According to PBEsol (partly with r2SCAN force constants) + T-matrix and Boltzmann transport, a chlorine dopant on a carbon site (Cl_C) in zinc-blende silicon carbide (charge +3, no free-carrier scattering, 1e20 defects/cm³, 300 K, relaxation-time approximation) (remark: the same calculation in r2SCAN missed its lab check on dopants that give free carriers; the defect's scattering is probably a little low; may not be converged in the phonon mesh; from a small supercell, whose images affect the defect strongly) has a frequency at which the cumulative κL reaches 50% of its total of 2.9 THz and a mean free path below which phonons carry 50% of the heat of 1100 nm.